DFT results

Crystal & Symmetry & Method & Result \\
\hline
C$_{17}$H$_{13}$BF$_{4}$N$_{2}$O$_{3}$ & P$\bar{1}$, No. 2 & r²SCAN+rVV10 & carbon 2p occupation number per atom 2.6; carbon 2p band centre (filled states only, valence band top at zero) -5.13 eV; hydrogen 1s occupation number per atom 0.7; hydrogen 1s band centre (filled states only, valence band top at zero) -5.28 eV; boron 2p occupation number per atom 0.8; boron 2p band centre (filled states only, valence band top at zero) -6.12 eV \\
AgVCl$_{6}$ & R$\bar{3}$, No. 148 & HSE06 & computed E$_{g}$^dir 1.29 eV; computed energy gap including spin-orbit interaction 1.25 eV \\
Sc$_{3}$RuIr$_{2}$Ge$_{3}$ & Amm2, No. 38 & r2SCAN & Fermi-level density of states 0.34 per eV per atom \\
BaNd$_{2}$BeO$_{5}$ & P2$_{1}$/c, No. 14 & r2SCAN & energy separation between the two highest valence bands 0.02 eV \\
Y$_{8}$C$_{4}$O$_{3}$ & C2/m, No. 12 & r2SCAN & average QTAIM atomic volume of Y 15.0 Å^3; average QTAIM atomic volume of C 19.3 Å^3; average QTAIM atomic volume of O 15.0 Å^3 \\
YCuAuSi$_{2}$ & I$\bar{4}$m2, No. 119 & r2SCAN & main component V$_{zz}$ of the EFG tensor at Y 0.96 ×10²¹ V/m²; η$_{Q}$(Y) 0.00; main component V$_{zz}$ of the EFG tensor at Cu -1.23 ×10²¹ V/m²; η$_{Q}$(Cu) 0.00; Cu quadrupolar coupling magnitude 6.52 MHz; highest zero-field quadrupole resonance frequency of the Cu nuclei 3.26 MHz \\
Li$_{3}$B$_{7}$O$_{12}$ & P$\bar{1}$, No. 2 & r2SCAN & bandgap pressure coefficient α$_{P}$ 87.1 meV/GPa; computed derivative of the band gap with respect to ln V -4.94 eV; computed dE_g^dir/d ln V -4.97 eV; K 56.7 GPa \\
La$_{2}$AgAuSi$_{2}$ & P$\bar{6}$m2, No. 187 & r2SCAN & Drude plasma energy ħΩ_p 1.92 eV; rms Fermi velocity ⟨v_F²⟩^(1/2) 3.36 ×10⁵ m/s; ρ·λ 57.8 ×10⁻¹⁶ Ω m²; smallest intraband plasma frequency 0.95 eV; largest principal value of ω$_{p}$ 2.25 eV; resistivity × MFP along the best axis 43.2 ×10⁻¹⁶ Ω m² \\
NiPd$_{14}$Cu & Amm2, No. 38 & r2SCAN & ρλ product along the least favorable axis 12.1 ×10⁻¹⁶ Ω m²; current spin polarization 25 % \\
CoPt4Zn & P4/mmm & r2SCAN & total DOS at the Fermi energy calculated with SOC 0.61 per eV per atom; cohesive energy E$_{c}$ including the spin-orbit interaction 4.71 eV/atom \\
Ti3AlB4 & Pmmm & r2SCAN & average volume per atom 10.2 Å3/atom \\
FeSb$_{2}$ (iron diantimonide) & I4/mcm, No. 140 & r2SCAN & ε′(633 nm) -5.0; dielectric loss factor ε″ at 633 nm wavelength 36 \\